Computed values

ωB97X-D3(BJ) gives gaseous Ru(CO)4(SMe2) (name: tetracarbonyl(dimethyl sulfide)ruthenium) a largest C–Ru–S bond angle of 180 deg.